Calculated properties

Q: What does MACE-MPA-0 (machine-learned potential) give for Y4Te3SeS3 [C2, #5] (remark: doubtful: the cell and its end members may not have kept one structure)?
A: The formation energy referenced to the C2/m phases of Y4Te3S4 and Y4Te3Se4 is 3.274 meV/atom.